Simulation summary

Si substituting for Ni at the Σ5 (210)[001] symmetric tilt grain boundary in fluorite NiSi₂, preferred site, one antisite in every 1.30 nm² by r2SCAN → nearest-neighbor Si-Ni distance from the antisite atom 2.28 Å, minimum Si-Si interatomic distance measured from the antisite atom 2.34 Å, AIM charge of the Si antisite 0.23 e, volume of the Voronoi polyhedron around the Si antisite atom 13.9 Å³